Simulation summary

Se3S5 (space group I4/mmm, No. 139) by PET-OMat-S (machine-learned potential) (remark: doubtful: the cell and its end members may not have kept one structure) -> energy of mixing from S and Se in the Cmmm structure 14.16 meV/atom
selenium monosulfide (space group P4/mmm, No. 123) by PBE+D3(BJ) (remark: doubtful: it includes the strain energy of another functional's geometry) -> energy of mixing from S and Se in the Cmmm structure 6.863 meV/atom